[one-shot HSE06 on r2SCAN+rVV10 orbitals and geometries] polar o-phase (Pca21) HfO₂ (011) film with 4 layers of metal ions and vacuum on both sides, [001] polar axis, 1×2 in-plane cell, O²⁻ excess on the positive side and deficit on the negative side of 1 each per 74 Å² cell, sides defined by the as-cut polarization (remark: not checked against measurements; the film left that phase as it relaxed, and what it became depends on the search): surface excess energy per unit area relative to the parent crystal, averaged over both sides = 1.426 J/m^2, E − E(bulk monoclinic P21/c) = 898.3 meV per cation, (E − E_bare)/N for N charge pairs placed on the film's surfaces = -2.711 eV